First-principles data

Formula & Case & Functional & Remark & Result \\
\hline
a free-standing (210) film of 16 cation layers cut from rock salt (Fm-3m) MgO & bare & r2SCAN+rVV10 & not checked against measurements; the k-mesh can miss a band edge & energy from the valence band maximum to the vacuum level (average of both surfaces) 5.60 eV; EA (average of both surfaces) 1.74 eV; theoretical E_g (counting any surface states) 3.86 eV \\
unsupported 6-cation-layer ZrO2 (001) slab cleaved from the tetragonal P42/nmc phase & indices based on a 3.6 × 3.6 × 5.2 Å unit cell, F substituted for 2 O per 26 Å² on each face, 2 F per O removed & HSE06 on r2SCAN+rVV10 geometries & this method missed its lab check; it may have no barrier to the lower form; only metastable; the k-mesh can miss a band edge & bulk-referenced IP of the surface with the higher vacuum energy 9.54 eV; depth of the bulk valence band maximum below the lower of the two surface vacuum levels 9.50 eV \\
substrate-free film of 3 cation layers cut parallel to (10-10) from a wurtzite-type AlN crystal (P63mc) & no adsorbates & HSE06 on r2SCAN+rVV10 geometries & this method missed its lab check; it may have no barrier to the lower form; only metastable; the k-mesh can miss a band edge & ionisation potential from the bulk valence band maximum averaged over the two faces 6.75 eV \\
a free-standing (100) film of 7 cation layers cut from polar orthorhombic (Pca21) Hf0.5Zr0.5O2 & polar axis c, Hf and Zr in alternate planes, bare & one-shot HSE06 on r2SCAN+rVV10 orbitals and geometries & not checked against measurements; the k-mesh can miss a band edge & ionisation energy E_I on the P+ side 8.11 eV; ionization potential (IP) of the negative polar face 8.36 eV; P+ surface electron affinity 3.05 eV; electron affinity χ of the negatively poled surface 3.29 eV; theoretical E_g (counting any surface states) 5.06 eV \\
slab model of the monoclinic Hf0.5Zr0.5O2 (-111) surface (P21/c, free-standing, 6 cation layers) & Hf and Zr in alternate planes, bare, doped with 1 La for Hf and 1 interstitial H per 44 Å² cell, dopants in the middle layers & one-shot HSE06 on r2SCAN+rVV10 orbitals and geometries & not checked against measurements; the k-mesh can miss a band edge & depth of the valence band maximum below the higher of the two surface vacuum levels 7.58 eV; ionization potential (IP) at the face with the lower vacuum level 6.92 eV; electron affinity of the surface with the higher vacuum level 3.01 eV; electron affinity (EA) on the lower-vacuum-level side 2.35 eV; theoretical E_g (counting any surface states) 4.57 eV \\
Pca2_1 HfO2 (010) slab in vacuum (6 cation layers) & top and bottom surfaces each with 1 adsorbed H2O per 26 Å² cell, polar direction c & HSE06 on r2SCAN+rVV10 geometries & this method missed its lab check; sensitive to the arrangement of H; the k-mesh can miss a band edge & ionisation potential from the bulk valence band maximum averaged over the two faces 7.76 eV \\
unsupported (100) slab of rutile SnO2 (space group P42/mnm) containing 6 cation layers & 2×1 cell, with 1 × (O replaced by 2 F) on each face per 30 Å² cell & one-shot HSE06 on r2SCAN+rVV10 orbitals and geometries & not checked against measurements; the k-mesh can miss a band edge & energy from the valence band maximum to the vacuum level (average of both surfaces) 9.91 eV \\
a free-standing (10-10) film of 4 cation layers cut from wurtzite (P63mc) ZnO & bare & HSE06 on r2SCAN+rVV10 geometries & not checked against measurements; the k-mesh can miss a band edge & energy from the valence band maximum to the vacuum level (average of both surfaces) 6.71 eV; EA (average of both surfaces) 4.21 eV; theoretical E_g (counting any surface states) 2.50 eV \\